Simulation summary

Task: estimate the rVV10 result for NbSeTe (P-6m2) (P-6m2 order with 30% unlike pairs) (remark: doubtful: it includes the strain energy of another functional's geometry).
Answer: energy relative to the P-6m2 order with 35% unlike pairs 5.056 meV/atom